DFT results

PBE+D3(BJ) predicts that S on the Br site (S_Br) in tetragonal CuBrI in P-4m2, tetragonal (1 in every 8 substituted) has a lattice constant a of 3.803 Å, a lattice constant c of 11.50 Å, a mean distance from the doped site to its 2 nearest neighbours of 2.159 Å and a change in volume per atom of -2.470 %.

GGA-PBE predicts that orthorhombic RhIrO4 in Cmmm, orthorhombic has a density of states within about 0.4 eV of the Fermi level of 0.517 states/eV per atom.

GGA-PBEsol gives zinc-blende GaBi in F-43m a lattice constant a of 6.332 Å, a density of 7.292 g/cm³, a mean distance to the nearest neighbour of 2.742 Å and a shortest distance between two atoms of 2.742 Å.

GGA-PBEsol gives neutral antisite Al on the In sublattice (Al_In) in trigonal InAl5N6 in P3m1, trigonal (calculated in a cell of 48 atoms) a mean outward shift of the defect site's first shell of neighbours of -0.189 Å and a largest shift of a host atom of 0.246 Å.

PBE0@PBE gives cubic CsKSnCl6(1 1 0) surface in F-43m, cubic (7.4 Å thick film) a calculated smallest direct gap of 4.879 eV.

PBE0@PBE gives orthorhombic LiSbF2Br2 in Pmn2_1, orthorhombic a calculated band gap of 4.54 eV.

PBE+D3(BJ) predicts that the (11-20) surface of CdIn4As4S in R3m (4.3 Å film) has an ionization potential of 5.19 eV.

r²SCAN gives a two-dimensional structure of monoclinic SnBiSbTe4 in C2/m, monoclinic (1-layer) a hole mass (harmonic mean over directions) of 0.188 m_e.

r²SCAN predicts that monoclinic HfZr3Se2S6 in C2, monoclinic has a mean electron mass of 0.23 electron masses.

r2SCAN+SOC gives WC-type TaN(11-20) surface (4.4 Å thick film) a density of states within about 0.2 eV of the Fermi level of 0.942 states/eV per atom.

r²SCAN predicts that Te on the Br site (Te_Br) (5-fold site) in mixed-valence perovskite CsAuBr3 (1 in every 18 substituted) has a net spin moment of the cell of 1 μB and a largest spin moment on one atom of 0.315 μB.

SevenNet-l3i5 (machine-learned potential) gives cubic LiBeIrCu(1 1 0) surface in F-43m, cubic (7.8 Å thick film) a surface energy of 1.27 J/m².

GGA-PBE gives tetragonal PtGe4(1 0 1) surface in P4/nbm, tetragonal (3.8 Å thick film) (remark: doubtful: it includes the strain energy of another functional's geometry) a surface energy of 0.53 J/m².

revPBE+D3 predicts that cubic CdTe(1 1 0) surface in F-43m, cubic (11.3 Å thick film) has an electron affinity of 3.55 eV. Experiment gives CdTe (zinc blende, F-43m) an electron affinity of 4.28 eV (300 K).

SevenNet-l3i5 (machine-learned potential) predicts that orthorhombic WHf2VO8 in C222, orthorhombic has a highest zone-centre vibration of the computed cell of 745.4 cm⁻¹.

SCAN predicts that hexagonal diamond Si(0001) surface in P6_3/mmc, hexagonal (H-capped slab of thickness 15.9 Å) has a calculated smallest direct gap of 1.567 eV. Experimentally, bulk Si (Fd-3m) has a smallest direct gap of 3.4 eV (300 K).

r²SCAN gives neutral antisite Pb on the Ba sublattice (Pb_Ba) in cubic Ba2PbTiO6 in Fm-3m, cubic (30-atom supercell, elemental reference states) (remark: doubtful: it includes the strain energy of another functional's geometry) a defect formation energy of 4.44 eV.

GGA-PBEsol gives orthorhombic NbWMo in Fmm2, orthorhombic a density of states within about 0.2 eV of the Fermi level of 0.485 states/eV per atom and a mean Fermi velocity of 8.062 10⁵ m/s.

GGA-PBE gives rhombohedral Y2ScInN4(11-20) surface in R-3m, rhombohedral (5.1 Å thick film) a surface energy of 2.17 J/m².

GGA-PBE gives cubic Fe3Ag in Pm-3m, cubic a calculated band gap of 0.00 eV.

r2SCAN+D3(BJ)-ATM gives C substituting for N in Mg2SnSiN4 in I-4 (1 in 20) (remark: doubtful: it includes the strain energy of another functional's geometry) a substitution energy of 3.86 eV.

rev-vdW-DF2 gives chalcopyrite-type ZnSnSb2(1 1 0) surface (6.7 Å thick film) a calculated band gap of 0.00 eV. In experiments on bulk ZnSnSb2 (chalcopyrite, I-42d), the band gap is 0.4 eV (298 K).

r²SCAN gives a two-dimensional structure of trigonal HfTe2 in P-3m1, trigonal (N = 3 layers) a density of states within about 0.2 eV of the Fermi level of 0.220 states/eV per atom.

vdW-DF-C09 predicts that orthorhombic Sr2Ca2SnGe in Pmn2_1, orthorhombic has an energy of mixing from SrCaSn and SrCaGe in the Pnma structure of 8.572 meV/atom.

AM05 gives the (100) surface of TiSi in Cmmm (10.9 Å film) (remark: doubtful: it includes the strain energy of another functional's geometry) a surface energy of 1.75 J/m².

GGA-PBEsol predicts that hexagonal PtPb(10-10) surface (14.9 Å thick film) has a density of states within about 0.2 eV of the Fermi level of 0.561 states/eV per atom.

HSE06@PBE gives tetragonal Al3P2As(1 0 0) surface in I-4m2, tetragonal (3.9 Å thick film) an electron affinity of 3.45 eV.

TPSS predicts that trigonal PtPBr in P3m1, trigonal has a density of states within about 0.4 eV of the Fermi level of 0.148 states/eV per atom.

DFT-LDA predicts that beta-quartz GeO2 has a calculated band gap of 3.30 eV. As measured, GeO2 (amorphous) has an optical gap of 5.63 eV.

MACE-MPA-0 (machine-learned potential) predicts that trigonal LiGaSSe in P3m1, trigonal has a bulk modulus of 55 GPa.

GGA-PBE predicts that a neutral Si vacancy (V_Si) in monoclinic MgB2Si2 in P2_1/c, monoclinic (30-atom supercell, elemental reference states) (remark: doubtful: it includes the strain energy of another functional's geometry) has a defect formation energy of 3.63 eV.

optB88-vdW predicts that a two-dimensional structure of 1T-HfSe2 (N = 4 layers) has an electron affinity of 5.21 eV.